Crystal & Symmetry & Functional & Result \\
\hline
B$_{7}$N$_{5}$P$_{2}$ & R3m, rhombohedral & LDA & density of states within about 0.4 eV of the Fermi level 0.071 states/eV per atom \\
PdNb$_{2}$Te$_{6}$ & C2/m, monoclinic & r2SCAN+D3(BJ)-ATM & density of states within about 0.2 eV of the Fermi level 0.282 states/eV per atom \\